DFT results

[BEEF-vdW + harmonic transition-state theory on rescaled rev-vdW-DF2 geometries and vibrations] inward hopping of P atoms at the CoSi₂(110) surface with Co/Si termination, 1.2 P atoms/nm², from its most stable site on the surface to that up to 2.15 Å deep (remark: not checked against measurements; the saddle leads to a state with a displaced host atom): base-10 logarithm of the rate constant in s⁻¹ at 200 °C = -22.8, base-10 logarithm of the rate constant in s⁻¹ at 300 °C = -16.7, base-10 logarithm of the rate constant in s⁻¹ at 400 °C = -12.3
[RPBE] Cr solute at the Σ5(310)[001] STGB in fcc Cu, one solute atom per 0.81 nm² (remark: the same calculation in r2SCAN missed its lab check): energy change on moving the solute from a substitutional site in bulk Cu to the most stable segregation site = -0.46 eV
[LAK on r2SCAN geometries] amorphous In-Zn-O with In:Zn = 1:5, hydroxyl's O at an O vacancy holding two H (charge +2) (remark: such values missed their lab check; a learned potential made the glass; some sites include a lasting rearrangement of the glass): ¹⁷O C_Q magnitude (mean of 6 sites) = 5.15 MHz, unsigned ¹⁷O QCC (C_Q), min. over 6 sites = 3.47 MHz, ¹⁷O NMR quadrupolar coupling magnitude abs(C_Q), highest of 6 sites = 6.80 MHz, variability (1 SD) in the magnitude of the ¹⁷O QCC (C_Q) across 6 sites = 1.09 MHz
[HSE06] interstitial O in non-crystalline In-Ga oxide of metal ratio In:Ga = 3:1, at a site where it rests at charge 0 as a peroxide ion, with O bonded to In at 2.09 Å, In at 2.23 Å, and O bonded to In at 2.20 Å, In at 2.22 Å, Fermi level at the conduction band minimum, against ½O2 (remark: a learned potential made the glass; not checked against measurements, and a related check on crystals missed; one site in one model): defect formation energy E^f[X^q] for q = -2 = -0.15 eV
[r2SCAN] Co (No. 225), F-O pair (F off-centre on a vacant Co site and interstitial O), 108-site supercell (remark: not checked against measurements; r2SCAN overstates cobalt's moment; may include binding to the vacancy beside F; the interaction reaches far, so further shells and periodic images may matter; only an order of magnitude, with no vibrational entropy): base-10 logarithm of the mass-action constant for pair formation at 100 °C (dilute solution, concentrations per host atom) = 16.6, base-10 logarithm of the mass-action constant for pair formation at 400 °C (dilute solution, concentrations per host atom) = 9.2
[r2SCAN] W diffusion along the Σ = 5 symmetrical [001] tilt boundary on the (210) plane in body-centred cubic Mo (remark: this method missed its lab check; may depend on the cell's width): energy of the W_Mo–V_Mo pair relative to the most stable W state there = 0.66 eV
[r2SCAN] a-InGaZnO (In:Ga:Zn = 2:1:3), O atom (bonded to 1 In and 3 Zn; 2.76 Å from the defect) at two interstitial H from a split H2 (charge 0; as one H on metal and a hydroxyl; the metals nearest to either H are Zn at 1.7 Å, Zn at 1.8 Å, Zn at 2.2 Å, In at 2.6 Å and In at 2.8 Å) (remark: not checked against measurements; a learned potential made the glass; with the core hole its sign may differ): initial-state contribution to the O 1s binding energy shift from the average over O atoms in the defect-free film = 0.00 eV, O 1s binding energy shift in the initial-state approximation, relative to the same atom without the defect = -0.04 eV
[optB88-vdW//rev-vdW-DF2] further Si atom added to Ru(0001) with an existing Si coverage of 11.8 atoms nm⁻², 1.02 nm² cell (remark: the same calculation in rev-vdW-DF2 missed its lab check on clean surfaces; the layer has a lower arrangement that the search missed): E_f (vs. SiH₄(g), H₂(g)) = -0.62 eV, adsorption energy penalty vs. the clean surface (positive = weaker binding) = 0.51 eV
[rev-vdW-DF2] AlH(CH₃)Cl surface species on a Ni₂Al₃(101̄1) slab with aluminum termination: Al–H bond distance in the adsorbate = 1.81 Å
[LAK on r2SCAN geometries] a-InGaZnO (In:Ga:Zn = 5:1:6), In atom (bonded to 6 O; 3.49 Å from the defect) at an O vacancy with one H 2.0 Å away (charge -1; as H on metal; the missing O was bonded to 1 In, 1 Ga and 1 Zn; the metals nearest to the vacant site are Zn at 1.6 Å, Ga at 1.7 Å, In at 2.3 Å, Zn at 3.4 Å and In at 3.4 Å) (remark: such values missed their lab check, which had only other elements; a learned potential made the glass; it may ionize in a larger cell; metals trap two of the electrons, and in HSE06 such forms are almost never as stable as charge +1): indium-115 quadrupolar coupling C_Q = 235 MHz
[HISS] S occupying a lattice site of Si with additional H near the interface between a film of SiO₂ and its Si(001) substrate, 4.0 Å into the Si from interface 1 (remark: one site in one model; not checked against measurements): defect passivation energy with chemical potentials set by H₂ molecules (Fermi energy at Si midgap, negative if exothermic) = -0.69 eV
[r2SCAN+rVV10] CF₂ on AlN(101̄0) with every top Al capped by one OH and every top N capped by one H, coverage 1.08 per nm², intact (remark: not checked against measurements; the surface is metastable, as it has a lower form; at best metastable, as a reacted form is lower in r2SCAN+rVV10): energy of adsorption, negative when adsorption is favorable = -0.48 eV
[r2SCAN+rVV10 on rescaled r2SCAN geometries] Ta₂N (No. 162), He trapped at a vacancy of N, the lowest of the inequivalent N sites (remark: not checked against measurements): common logarithm of the vacancy content per matrix atom that puts half of the He in He–vacancy complexes at 100 °C = -16.0, common logarithm of the vacancy content per matrix atom that puts half of the He in He–vacancy complexes at 400 °C = -9.0, common logarithm of the vacancy content per matrix atom that puts half of the He in He–vacancy complexes at 800 °C = -5.7
[HISS] interstitial H near the interface of amorphous SiO2 on β-Ga2O3(-201), 0.1 Å into the β-Ga2O3 from interface 2, bonded to 1 O at charge +1, bonded to 1 Ga at charge -1, Fermi level at the VBM of β-Ga2O3, against H2 molecules (remark: one site in one model; its depth differs with its charge; not checked against measurements): E^f (q = -1) = 4.70 eV
[r2SCAN+rVV10] otherwise hydrogen-covered germanium (001)-(2×1) surface, reaction SbH3(g) → SbH2* + H* (dissociative adsorption; SbH2 goes to the Sn atom and H to the Ge atom) at the two atoms of one dimer (bare Ge and bare Sn), 2.56 nm² cell: ZPE correction to the activation barrier, relative to the adsorbed state = -0.05 eV, change in the transition-state energy on including ZPE, versus separated reactants = 0.00 eV, change in zero-point energy on adsorption, before reaction = 0.05 eV
[HSE06 on r2SCAN geometries] amorphous In-Zn-O with In:Zn = 1:3, O atom (bonded to 2 In and 2 Zn; 3.67 Å from the defect) at an O vacancy holding two H (charge +2; as one H on metal and a hydroxyl; the missing O was bonded to 3 In and 1 Zn; nearest metals Zn at 1.7 Å, In at 2.0 Å, In at 2.6 Å, In at 3.0 Å and In at 3.6 Å) (remark: such values missed their lab check; a learned potential made the glass): ¹⁷O QCC (C_Q) = 2.77 MHz
[HSE06 on r2SCAN geometries] CdTe:P (F-43m, N_P = 9.0×10²⁰ cm⁻³, 6.25% of Te sites), periodic array of neutral dopants, at the undoped r2SCAN+rVV10 lattice, no spin-orbit coupling (remark: this method missed its lab check): optical band gap widening of the undoped host with the same number of holes in the rigid-band model = 0.392 eV, rigid-band optical mass of the undoped host at the same hole density = 0.616 m₀, bare plasma frequency ωp of the pristine host under rigid-band p-type doping to the same carrier density = 1.42 eV
[HSE06] zircon-type HfSiO₄, vanadium-on-hafnium substitution, charge -1, spin 1, about Cs symmetry, nucleus: O with 1 Si at 1.62 Å, 1 V at 2.01 Å and 1 Hf at 2.20 Å, 2.01 Å from the atom with the most spin: principal component of A(¹⁷O) with the smallest absolute value = 3.94 MHz, ¹⁷O A-tensor eigenvalue of intermediate magnitude = 5.97 MHz, ¹⁷O HFC principal value Aii (greatest in magnitude) = 7.01 MHz, core-polarization contribution to the ¹⁷O isotropic hyperfine coupling constant = 0.60 MHz
[r2SCAN+rVV10//rev-vdW-DF2] the reaction ScCp2Cl(g) + SiH3CH3(g) → ScSi(s) + 29/14 CpH(g) + 9/14 CH4(g) + HCl(g) (remark: this method missed its lab check, putting depositions too far uphill): electronic energy of reaction = 2.94 eV, reaction Gibbs energy at 200 °C with all gaseous species at partial pressures of 1 bar = 1.92 eV, reaction Gibbs energy at 300 °C with all gaseous species at partial pressures of 1 bar = 1.70 eV, reaction Gibbs energy at 400 °C with all gaseous species at partial pressures of 1 bar = 1.49 eV
[r2SCAN] interstitial H in amorphous In2O3 (in cells of 150 atoms), charge -1, with H bonded to In at 1.94 Å, In at 2.06 Å, and 2.47 Å from the nearest O (remark: a learned potential made the glass; this method's wavenumbers just missed their lab check): harmonic ν_max of H = 1288 1/cm, Bader charge of the hydrogen atom = -0.47 e
[r2SCAN+rVV10 on rescaled r2SCAN geometries] NiSi₂ (No. 225), N trapped at a vacancy of Ni, N next to 3 Si (remark: not checked against measurements): binding energy of interstitial nitrogen to the vacancy excluding ZPE (positive for attraction) = 1.24 eV, zero-point-corrected vacancy binding energy E_bind of interstitial N (ZPE from r2SCAN, positive when binding is favorable) = 1.24 eV
[PBE0-D3(BJ) on r2SCAN+rVV10 geometries] amorphous SiBCN with 8% H (modelled as Si28B24N54C8H10), reaction B-C + HBr → B-Br + H-C of one molecule with one B-C bond, at one 1.72 Å bond picked for a low transition state, with the attacked B bonded to 1 N and 2 C, and the leaving C to 4 B at angles of 87°, 109° and 119° to the bond (remark: the same calculation in r2SCAN+rVV10 missed its lab check on reaction energies; the glass is a bond-switching model; this glass's gap and easiest reactions may be those of defects; the molecule splits at another bond first): ΔE_rxn (vs. free molecule + empty glass, negative = favourable) = -1.18 eV
[LDA] HfO₂ in the monoclinic P21/c phase, Y substituting on 6.25% of cation sites and H on 3.12% of anion sites, stress-free, one quasi-random Hf30Y2O62H2 cell (remark: not checked against measurements): average high-frequency dielectric constant ε∞ = 4.94
[rev-vdW-DF2//r2SCAN+rVV10] RuAl(110) surface carrying 4.0 Cl atoms per nm² on its terrace, etch step *RuCl + *Cl → RuCl2(g) (the Ru is an adatom, and takes Cl from the terrace), 1.00 nm² cell (remark: not checked against measurements; its electronic state is in doubt; r2SCAN+rVV10's magnetism here may be an artefact; the product is barely a minimum): ΔE_rxn before desorption of the products = 0.73 eV